First-principles data

1. monoclinic ordered Hf0.5Ti0.5Cl4 (P2), +3% uniaxial deformation along [001], cell otherwise fixed: HSE06 calculated smallest direct gap 3.733 eV
2. Re3CuZn4 (Im-3m): MS2 (remark: doubtful: it includes the strain energy of another functional's geometry) ΔEf 0.47 eV per atom
3. Sc3InAl2N6 (Cm), +0.75% biaxial strain in the (001) plane: SevenNet-l3i5 (machine-learned potential) energy difference ΔE with respect to the unstrained lattice 1.558 meV atom⁻¹, average in-plane normal stress (+ tensile, − compressive) 3.059 GPa
4. rhombohedral YSc3Al4N8 (R-3m): PET-MAD-S 1.6+D3(BJ) (machine-learned potential) average volume per atom 10.1 A^3/atom
5. In3GaSe3S (P3m1), -3% biaxial strain in the (0001) plane: PBE+D3(BJ) cell parameter a 3.811 Å, unit-cell parameter c 16.68 Å, volumetric mass density 5.406 g/cm^3, ⟨dNN⟩ 2.558 Å, shortest In–X distance (X in the first shell) 2.520 Å, longest In bond length in the first coordination shell 2.779 Å
6. HfNi12Ga3 (P4/mmm), +2% biaxial strain in the (001) plane, other dimensions held: LDA (remark: doubtful) average DOS within approximately ±0.4 eV of the Fermi level 0.787 states/eV per atom, spin polarisation near the Fermi level -5.28 %
7. hexagonal WMo2VSe8 (P-6m2), +0.5% (0001) biaxial strain: r²SCAN+rVV10 average DOS within approximately ±0.4 eV of the Fermi level 0.114 states/eV per atom, spin polarisation near the Fermi level -22.48 %, maximum local spin moment 1.091 μB
8. monoclinic Al6N5P (Cm): PET-OMat-S (machine-learned potential) (remark: without LO-TO splitting) maximum zone-center phonon frequency (no LO-TO splitting) 770 cm-1
9. tetragonal Hf3NbO8 (I-42m), -1% axial strain in the [001] direction: PBE average Poisson strain 0.108 %
10. rhombohedral ordered InP0.875As0.125 (R3): GFN1-xTB (tight binding) elastic constant C44 25.27 GPa, Poisson's ratio νH in the Hill approximation 0.324, Vickers hardness (empirical model) 4.006 GPa, polycrystalline longitudinal elastic wave velocity vl 4.397 km/s, S-wave velocity of the polycrystalline material 2.242 km/s, θD^el 260.0 K
11. MgZn5O6 (P3m1), +2% biaxial strain in the (0001) plane: PET-OMat-S+D3(BJ) (machine-learned potential) average volume per atom 12.3 A^3/atom
12. trigonal MgGe2PbO5 (P3m1): vdW-DF-cx (remark: doubtful: it includes the strain energy of another functional's geometry) ΔEf -1.25 eV per atom
13. TiNi2Al (Fm-3m): PBEsol cell parameter a 5.826 Å, volumetric mass density 6.458 g/cm^3, ⟨dNN⟩ 2.523 Å; vs expt.: a = 5.87 Å (Cu2AlMn type (L21)), density 6.38 g/cm³ (DO3)
14. wurtzite beryllia (P63mc), +1.6% uniaxial deformation along [0001], cell otherwise fixed: PBEsol (remark: without LO-TO splitting) maximum zone-center phonon frequency (no LO-TO splitting) 861 cm-1; vs expt.: unstrained BeO (bromellite, P63mc): highest zone-centre phonon 1097 cm⁻¹ (Raman)
15. rhombohedral Al3Ti2 (R-3m): PBE volumetric mass density 3.465 g/cm^3, ⟨dNN⟩ 2.812 Å, cell parameter a 2.944 Å, unit-cell parameter c 33.84 Å, Ti-site bond length averaged over the 12 nearest neighbours 2.885 Å
16. RbLi7Co2O6 (C2/m): PBE+U ΔEf -1.82 eV per atom
17. InGa3Sb4 (P3m1), +3% biaxial strain in the (0001) plane: PBEsol+D3(BJ) energy difference ΔE with respect to the unstrained lattice 17.06 meV atom⁻¹, average in-plane normal stress (+ tensile, − compressive) 3.142 GPa
18. perovskite yttrium chromite, under biaxial strain of +3% in the (001) plane, other dimensions fixed: PET-OMat-S (machine-learned potential) (remark: not the ground state) energy difference ΔE with respect to the unstrained lattice 24.70 meV atom⁻¹, average in-plane normal stress (+ tensile, − compressive) 10.84 GPa
19. trigonal RuVCN (P3m1): r2SCAN ΔEf -0.30 eV per atom
20. tetragonal VTiCN (P4/mmm): LDA cell parameter a 2.946 Å, unit-cell parameter c 4.108 Å, volumetric mass density 5.815 g/cm^3, ⟨dNN⟩ 2.054 Å
21. 2H-aluminium phosphide, at a pressure of 4 GPa: PBEsol lowest zone-center optical phonon frequency (negative if imaginary) 89.35 cm-1, ε∞ (isotropic average) 8.395; vs expt.: AlP (zincblende, F-43m) at ambient pressure: electronic permittivity 7.6 (300 K)
22. tetragonal PdPbBi (I4mm), +0.5% (001) biaxial strain: optB88-vdW total DOS at the Fermi energy 0.437 states/eV per atom, mean magnitude of the group velocity on the Fermi surface 8.346 10⁵ m/s, energy difference ΔE with respect to the unstrained lattice 0.376 meV atom⁻¹, average in-plane normal stress (+ tensile, − compressive) 0.447 GPa
23. monoclinic Hg6Se3TeS2 (P2): PET-OMat-S (machine-learned potential) average volume per atom 28.6 A^3/atom
24. ordered In0.5Ga0.5Se, sheet, under an in-plane biaxial strain of +0.75%: PBE0@PBE (remark: doubtful) electron affinity χ 3.99 eV